Simulation summary

the gas-phase reaction BH2(OMe) → BH2 + OMe by a collision-limit estimate on ωB97M(2)//PBE0-D3(BJ) (remark: not checked against measurements) => log10 of the upper-bound first-order rate constant (s⁻¹) in the high-pressure limit at 200 °C -46.5, log10 of the upper-bound first-order rate constant (s⁻¹) in the high-pressure limit at 300 °C -35.2, log10 of the upper-bound first-order rate constant (s⁻¹) in the high-pressure limit at 400 °C -27.2
gas-phase reaction SnHI3 → SnHI2 + I by a collision-limit estimate on ωB97M-V//PBE0-D3(BJ) (remark: not checked against measurements) => log10 of the upper-bound first-order rate constant (s⁻¹) in the high-pressure limit at 200 °C -8.0, log10 of the upper-bound first-order rate constant (s⁻¹) in the high-pressure limit at 300 °C -3.5, log10 of the upper-bound first-order rate constant (s⁻¹) in the high-pressure limit at 400 °C -0.4
gas-phase reaction Pt(hfac)2 → Pt(hfac) + hfac, hfac: hexafluoroacetylacetonato by a collision-limit estimate on r2SCAN-D4//PBE0-D3(BJ) (remark: not checked against measurements) => log10 of the upper-bound first-order rate constant (s⁻¹) in the high-pressure limit at 200 °C -31.5, log10 of the upper-bound first-order rate constant (s⁻¹) in the high-pressure limit at 300 °C -21.9, log10 of the upper-bound first-order rate constant (s⁻¹) in the high-pressure limit at 400 °C -15.2
the gas-phase reaction SiMeCl3 → SiCl3 + Me by a collision-limit estimate on PBE0-D3(BJ) (remark: not checked against measurements) => log10 of the upper-bound first-order rate constant (s⁻¹) in the high-pressure limit at 200 °C -23.2, log10 of the upper-bound first-order rate constant (s⁻¹) in the high-pressure limit at 300 °C -16.0, log10 of the upper-bound first-order rate constant (s⁻¹) in the high-pressure limit at 400 °C -10.9
the gas-phase reaction W(vtms)(CO)5 → W(vtms)(CO)4 + CO, vtms: vinyltrimethylsilane by a collision-limit estimate on CCSD(T)//PBE0-D3(BJ) (remark: not checked against measurements) => log10 of the upper-bound first-order rate constant (s⁻¹) in the high-pressure limit at 200 °C 3.9, log10 of the upper-bound first-order rate constant (s⁻¹) in the high-pressure limit at 300 °C 6.3, log10 of the upper-bound first-order rate constant (s⁻¹) in the high-pressure limit at 400 °C 8.0
gas-phase reaction Al(CH2SiMe3)Cl2 → AlCl2 + CH2SiMe3 by a collision-limit estimate on r2SCAN-D4//PBE0-D3(BJ) (remark: not checked against measurements) => log10 of the upper-bound first-order rate constant (s⁻¹) in the high-pressure limit at 200 °C -16.6, log10 of the upper-bound first-order rate constant (s⁻¹) in the high-pressure limit at 300 °C -10.2, log10 of the upper-bound first-order rate constant (s⁻¹) in the high-pressure limit at 400 °C -5.7
gas-phase reaction MoF5(NHtBu) → MoF5 + NHtBu by a collision-limit estimate on r2SCAN-D4//PBE0-D3(BJ) (remark: not checked against measurements) => log10 of the upper-bound first-order rate constant (s⁻¹) in the high-pressure limit at 200 °C -4.8, log10 of the upper-bound first-order rate constant (s⁻¹) in the high-pressure limit at 300 °C -0.3, log10 of the upper-bound first-order rate constant (s⁻¹) in the high-pressure limit at 400 °C 2.8
gas-phase reaction GeBr → Ge + Br by a collision-limit estimate on CCSD(T)//PBE0-D3(BJ) (remark: not checked against measurements) => log10 of the upper-bound first-order rate constant (s⁻¹) in the high-pressure limit at 200 °C -21.7, log10 of the upper-bound first-order rate constant (s⁻¹) in the high-pressure limit at 300 °C -15.4, log10 of the upper-bound first-order rate constant (s⁻¹) in the high-pressure limit at 400 °C -11.0